DFT results

Y₆AuTe₃Se₂ (C2/m) by r2SCAN+rVV10 -> Y–Au nearest-neighbor distance 2.83 angstrom, Y–Se nearest-neighbor distance 2.92 angstrom, Y–Te nearest-neighbor distance 3.08 angstrom
Rb₂BaLaF₈ (I4̄m2) by DFT-r2SCAN -> La–F nearest-neighbor distance 2.44 angstrom, Ba–F nearest-neighbor distance 2.67 angstrom, Rb–F nearest-neighbor distance 2.83 angstrom